At the DFT (PBEsol) level, the (010) surface of Tl5F3Br2 (C2/m) (6.4 Å film) shows a surface energy of 0.15 J/m².
According to N12-SX, I2 Rb1 Tl1(10-10) surface (R-3m) (4.3 Å film) (remark: doubtful: it includes the strain energy of another functional's geometry) has a surface energy of 0.16 J/m².
According to MS0, Ag1 Al2 Cu1 Se4(100) surface (I-42m) (14.0 Å film) (remark: doubtful: it includes the strain energy of another functional's geometry) has a surface energy of 0.94 J/m².
At the r²SCAN+rVV10 level, Al1 Y2 Zn2(100) surface (P4/mbm) (10.4 Å film) shows a surface energy of 1.45 J/m².
According to CHGNet 0.3.0 (machine-learned potential), F2 Tl1 V1(11-20) surface (R-3m) (9.8 Å film) has a surface energy of 0.47 J/m².
According to PET-MAD-S 1.6 (machine-learned potential), Ga1 Ge2 V5(101) surface (I4/mcm) (4.3 Å film) has a surface energy of 2.12 J/m².
According to MS0, the (100) surface of ScIn2AlN4 (I-4) (7.2 Å film) (remark: doubtful: it includes the strain energy of another functional's geometry) has a surface energy of 2.90 J/m².
At the DFT (r2SCAN) level, Al4 As1 In1 P4(11-20) surface (R3m) (4.0 Å film) shows a surface energy of 0.72 J/m².
At the DFT (r2SCAN) level, Ru4 V3 Zn1(11-20) surface (R-3m) (8.4 Å film) shows a surface energy of 2.68 J/m².
According to vdW-DF3-opt2, the (11-20) surface of CdGaSbSe (R3m) (19.4 Å film) (remark: doubtful: it includes the strain energy of another functional's geometry) has a surface energy of 0.47 J/m².
At the DFT (r2SCAN) level, Ca2 O4 Pt1(100) surface (Pbam) (11.4 Å film) shows a surface energy of 2.02 J/m².
According to DFT-LDA, uranium arsenide(110) surface (Pm-3m) (9.8 Å film) (remark: doubtful: it includes the strain energy of another functional's geometry) has a surface energy of 1.25 J/m².